crystal & space group & case & expt. & theory & result \\
\hline
YVO4 & I41/amd & - & a = 7.123, c = 6.291 Å (zircon), density 4.22 g/cm³ (298 K) & PBEsol & unit-cell edge length a 7.108 Å; lattice constant c 6.246 Å; mass density 4.290 g/cm³; average distance from each atom to its closest neighbor 1.806 Å; shortest bond length from V to its first coordination sphere 1.710 Å; distance from vanadium to the furthest atom in its first coordination sphere 1.710 Å \\
monoclinic Te$_2$As$_2$S & C2/m & (100)-plane biaxial strain: +1.2% & - & LDA & total energy per atom referenced to zero strain 2.219 meV/atom; average of the two in-plane principal stresses (tension taken as positive) 1.170 GPa \\